| Formula | Symmetry | Case | Method | Remark | Isotropic hyperfine parameter a for ¹⁷O [MHz] | Anisotropic ¹⁷O hyperfine coupling constant b (A∥ = a + 2b) [MHz] | ¹⁷O quadrupole coupling constant [MHz] | EFG asymmetry parameter η | Spin-up minus spin-down electron count in the atom's Voronoi cell [electrons] | Ns↑ − Ns↓ in the atom's PAW sphere [electrons] |
|---|---|---|---|---|---|---|---|---|---|---|
| theta-Al₂O₃ | C2/m | nitrogen-vacancy pair (N_O–V_Al), charge -1, spin 1/2, on the Al site with 4 O at a mean 1.77 Å and the O site with 3 Al at a mean 1.79 Å, about C1 symmetry, nucleus: O with 1 N at 1.35 Å and 1 Al at 1.95 Å, 1.35 Å from the atom with the most spin | HSE06 | this charge is never the stable one | -35.8 | -54.8 | -12.2 | 0.63 | 0.308 | 0.006 |